Computed values

We ran PBEsol on fluorite-type CoSi2 (space group Fm-3m) (-4.5% biaxial strain parallel to (001), zero out-of-plane strain) and found that its mean distance to the nearest neighbour is 2.238 Å, its shortest distance from Co to its first shell of neighbours is 2.238 Å and its longest distance from Co to its first shell of neighbours is 2.238 Å.

We ran rSCAN on a nanosheet of WS2 and found that its ionization energy is 5.99 eV.

We ran PBEsol on Co (space group Fd-3m) and found that its density of states within about 0.2 eV of the Fermi level is 1.211 states/eV per atom, its spin polarisation near the Fermi level is -70.79 %, its shear modulus (Hill average) is 92.22 GPa, its Young's modulus (Hill average) is 243.0 GPa, its largest spin moment on one atom is 1.763 μB and its energy relative to the hcp structure is 227.9 meV/atom. Measurements on Co (P63/mmc) find a shear modulus of 80 GPa (298 K) and a Young's modulus of 203 GPa (polycrystal, 298 K). Measurements on Co (phase not stated) find an ordered moment of 1.71 μB (for Co, net of 3d and 4s parts, neutron diffraction).

When InGa4AlSb6 (space group Cm) (+1.5% equibiaxial strain in (001)) is calculated with r2SCAN, the energy relative to the unstrained cell is 3.896 meV/atom and the mean in-plane stress, positive in tension is 1.400 GPa.

We ran PW91 on ordered Ga0.75Al0.25P (space group Amm2) (+2% biaxial strain parallel to (001), zero out-of-plane strain) and found that its theoretical smallest direct gap is 1.279 eV.

When Ba3ZrHf2O9 (space group P4/mmm) (-0.5% equibiaxial strain in (001)) is calculated with PBEsol, the strain normal to the (001) plane is 0.249 %.

We ran PBE+U on K2CuSb (space group Cmcm) and found that its theoretical band gap is 1.19 eV.

When MnFePtNi (space group Pmmm) is calculated with SevenNet-l3i5 (machine-learned potential), the bulk modulus is 157 GPa.

We ran vdW-DF-C09 on Hf2ZrSnO8 (space group P1) (+1.6% uniaxial strain parallel to [001]) and found that its volume is 11.8 Å³/atom.

We ran PBEsol on MgInAlO4 (space group R3m) and found that its formation energy is -2.37 eV/atom.

We ran r2SCAN on HfZr2TiO8 (space group I-42m) (-1% equibiaxial strain in (110)) and found that its lowest optical phonon at the zone centre (negative if imaginary) is 94.38 cm⁻¹.

When TiSiO4 (space group P2) (+2.4% equibiaxial strain in (001)) is calculated with PBE+D2, the theoretical band gap is 3.75 eV.